Computed values

O2PbSn [Pmma, #51], ultrathin sheet, 1-layer by HSE06@PBE -> EA 1.89 eV